DFT results

With r2SCAN+rVV10, we obtain for Ag3TiTe4 [P-43m] a calculated band-gap energy (incl. SOC) of 0.00 eV.